Computed values

triclinic C10H22MnN4O16P4 in P-1; HSEsol; largest spin moment on one atom 4.424 μB
monoclinic MoMnBr5 in C2/c; rMS-RPBEl; largest spin moment on one atom 4.416 μB
rhombohedral MgZnPbMnO6 in R3; PBEsol+SOC; largest spin moment on one atom 2.693 μB; largest orbital moment on one atom, in size 0.027 μB
orthorhombic Mg2TiPN4 in Fmm2; vdW-DF-C09; largest spin moment on one atom 0.517 μB
SrCu2BiF8 in P-1, on the lattice of SrAg2BiF8; PBEsol; largest spin moment on one atom 0.414 μB
monoclinic Mn2GeCl6 in C2/m, AFM ↑↓↑↓; OFR2; largest spin moment on one atom 4.485 μB; energy relative to the parallel start -2.693 meV per Mn atom
tetragonal LuVNO in P4/mmm, +4.5% (001) biaxial strain, out-of-plane dimension fixed; PBEsol; largest spin moment on one atom 2.082 μB; energy relative to the unstrained cell 59.55 meV/atom; mean in-plane stress, positive in tension 16.83 GPa
rhombohedral LaCrO3 in R-3c; r²SCAN; largest spin moment on one atom 2.743 μB; vs observed: LaCrO3 (orthorhombic perovskite, Pnma): ordered moment = 2.5 μB (for Cr, neutron diffraction)